First-principles data

## orthorhombic Mg2CuNiGe2 (space group Ibam)
DFT-PBEsol results
density of states within about 0.4 eV of the Fermi level: 0.442 states/eV per atom